Computed values

PBEsol run on GaZrP2F [Amm2, no. 38] finished: max. Γ phonon freq. (computed cell) = 414.9 cm-1
PBEsol run on YAlIn2N4 (yttrium aluminum indium nitride) [R-3m, no. 166] finished: cell volume per atom = 12.0 Å3/atom
HSE06 run on (100) Al3PAs2 surface [I-4m2, no. 119], d_slab = 5.9 Å finished: calculated energy gap = 0.91 eV
PBE run on CaZrSi2 (calcium zirconium silicide), (010) surface slab, thickness t ≈ 8 Å (ordered-cell indices) finished: work function Φ = 3.62 eV
PBEsol run on (110) anatase titanium dioxide surface, d_slab = 6.7 Å finished: E_vac − E_CBM = 4.30 eV; vs experiment: TiO2 (anatase, I41/amd): electron affinity 4.1 eV (conduction band minimum relative to vacuum)
PBEsol run on (001) MoSi2-type AlAu2 surface, d_slab = 8.8 Å finished: work function Φ = 4.82 eV
PET-MAD-S 1.6 (machine-learned potential) run on Al2InGaTeSe3, tin substitutional on aluminum (Sn_Al) (next to 1 Ga and 3 Se) in a sheet, 1 out of 8 finished: energy of substitution = 1.43 eV
r2SCAN run on InAlSb2 [P3m1] finished: lattice parameter a = 4.487 angstrom, length of lattice vector c = 7.402 angstrom, ρ = 4.959 g/cm^3, ⟨dNN⟩ = 2.719 angstrom, minimum atomic pair distance r_min = 2.681 angstrom